DFT results

Rb₂LiTiCl₆ (C2/m) by r2SCAN+U+rVV10 → mean net atomic charge of Rb from Bader analysis 0.89 e, mean net atomic charge of Li from Bader analysis 0.90 e, mean net atomic charge of Ti from Bader analysis 1.91 e, mean net atomic charge of Cl from Bader analysis -0.76 e
C4H17N2O12P3Zn2 (Pc) by r2SCAN+rVV10 → shear modulus μ 15.5 GPa, Young modulus 40.8 GPa, transverse contraction ratio 0.32, mass density 2.36 g cm⁻³, bulk modulus of elasticity 34.6 GPa, universal anisotropy factor AU 0.74
Ti₃NbPd₁₂ (P4/mmm) by r2SCAN → EFG tensor eigenvalue Vzz for Nb 1.17 ×10²¹ V/m², niobium electric field gradient (EFG) asymmetry parameter 0.00, Nb NQCC (absolute value) 9.02 MHz, maximum niobium nuclear quadrupole resonance (NQR) frequency 1.50 MHz
C₂H₈N₄O₄S₂ (P1̄) by r2SCAN+rVV10 → hole effective mass mh* at 12° to the [011] axis 3.4 m0, hole effective mass mh* at 23° to the [11̄0] axis 4.5 m0, valence-band hole effective mass at an angle of 24° to the reciprocal axis c* 12 m0
CaPdAl (Pbcm) by r2SCAN → reflectance at 450 nm 56 %, reflectance at 550 nm 58 %, reflectance at 633 nm 60 %, reflectance at 650 nm 61 %
ThNiPH (P4/nmm) by r2SCAN → ε2^inter(3 eV) 9.2, ε2^inter(5 eV) 10
Ga₄Se₃ (Pnnm) by r2SCAN shifted to the HSE06 gap → refractive index extrapolated to infinite wavelength 3.26, optical permittivity ε_opt 10.6, n at 589 nm 3.83, static electronic birefringence 0.250, birefringence Δn at 589 nm 0.431, photon energy hν at the 1 per micron onset of direct absorption 1.29 eV
Co₂OF₃ (Imma) by r2SCAN+U shifted to the HSE06 gap → refractive index extrapolated to infinite wavelength 1.99, optical permittivity ε_opt 3.94, n at 589 nm 2.25, static electronic birefringence 0.740, birefringence Δn at 589 nm 1.242, photon energy hν at the 1 per micron onset of direct absorption 2.49 eV